Simulation summary

clean Ru(0001) surface, reaction CoCp2 → Co(C5H5)* + C5H5* (CoCp2 = bis(cyclopentadienyl)cobalt) at a full inhibitor layer of bis(dimethylamino)dimethylsilane (bound by SiMe2(NMe2)2 → SiC6H17N2* + ½ H2; 1.9 per nm²), 1.57 nm² supercell
functional: optB88-vdW//r2SCAN+rVV10
remark: not checked against measurements; from a constrained structure, not a true saddle; the inhibitors move aside, over an unknown barrier
apparent barrier (transition state vs. separated reactants): 0.40 eV
reaction barrier from the adsorbed state: 1.25 eV
shift of the transition-state energy by the inhibitor, inhibited less uninhibited surface, each at its best site: 1.38 eV

bare TiN(100) surface, reaction Mo(CO)6 → Mo(CO)5* + CO* at a full inhibitor layer of thiophene (bound by thiophene → C4H3S* + ½ H2; 3.9 per nm²), less one molecule per cell,, 1.78 nm² supercell
functional: r2SCAN+rVV10
remark: not checked against measurements; the inhibitors move aside, over an unknown barrier
apparent barrier (transition state vs. separated reactants): -0.11 eV
reaction barrier from the adsorbed state: 1.00 eV
shift of the transition-state energy by the inhibitor, inhibited less uninhibited surface, each at its best site: 0.98 eV

clean W(110) surface, reaction MoO2(acac)2 → C10H13MoO6* + H* (by C-H scission; MoO2(acac)2 = bis(acetylacetonato)dioxomolybdenum) at a full inhibitor layer of aniline (bound by aniline → C6H6N* + ½ H2; 2.7 per nm²), less one molecule per cell,, 1.48 nm² supercell
functional: r2SCAN+rVV10
remark: not checked against measurements
apparent barrier (transition state vs. separated reactants): -4.11 eV
reaction barrier from the adsorbed state: 0.81 eV
shift of the transition-state energy by the inhibitor, inhibited less uninhibited surface, each at its best site: 2.19 eV
reaction energy before product desorption, relative to the separated reactants: -4.84 eV

bare Cu(111), reaction [C7H7N]H* + Ru(EtCp)2 → [C7H7N]Ru(EtCp)* + EtCpH (Ru(EtCp)2 = bis(ethylcyclopentadienyl)ruthenium) at a full inhibitor layer of p-toluidine (bound by toluidine → C7H8N* + ½ H2; 4.0 per nm²), less one molecule per cell,, 1.48 nm² cell
functional: r2SCAN+rVV10
remark: not checked against measurements; a lower path may exist; a spectator ligand has slipped on or left its metal
apparent barrier (transition state vs. separated reactants): 1.71 eV
reaction barrier from the adsorbed state: 2.53 eV